Computed values

GFN1-xTB (tight binding) run on monoclinic Al3Ga3NP5 (Cm), +3% [010] uniaxial strain, lateral dimensions fixed finished: E(ε) − E(0) = 6.753 meV per atom, σ (uniaxial, tension positive) = 3.438 GPa
DFT (PBEsol) run on MoSe2, freestanding sheet, +2.4% in-plane uniaxial strain perpendicular to the shortest lattice vector (remark: without LO-TO splitting) finished: highest phonon wavenumber at q = 0 (without LO–TO splitting) = 353 cm-1
DFT (PBE) run on In3As2Sb (Imm2), -3% uniaxial strain along [100] finished: computed bandgap = 0.00 eV
DFT (PBE) run on orthorhombic Al13Mn2Nb3 (Cmmm) finished: formation enthalpy = -0.35 eV per atom
LAK run on LaLuY2O6 (Pm), -3% uniaxial strain along [010] (remark: doubtful) finished: directionally averaged hole effective mass (harmonic mean) = 1.273 m₀
CHGNet 0.3.0 (machine-learned potential) run on orthorhombic MoTi3Si8 (C222), biaxial ε∥ = -0.5%, (001) plane finished: mean atomic volume = 13.9 Å^3/atom
DFT (r2SCAN) run on tetragonal ordered CdSe0.5Te0.5 (P-4m2) finished: structural energy difference relative to the R-3m form = -142.4 meV per atom
DFT (PBEsol) run on BN, freestanding sheet, -0.75% in-plane biaxial strain finished: E_vac − E_CBM = 1.17 eV
HSE06@PBE run on hexagonal Pb2RbPBr2 (P-6m2), biaxial ε∥ = +2%, (0001) plane finished: computed lowest direct band-gap energy E_dir = 0.446 eV
DFT (PBE) run on orthorhombic TiHfN (Pmn2_1) (remark: doubtful: the average over energy may be far from the value at the Fermi level itself, and can even change the other way) finished: DOS within ~0.2 eV of EF = 0.467 states/eV per atom
RPBE run on tetragonal NbTaTiC3 (I4mm) finished: computed bandgap = 0.00 eV
DFT (r2SCAN) run on monoclinic NiPtGeSi (P2_1/m) finished: DOS within ~0.2 eV of EF = 0.346 states/eV per atom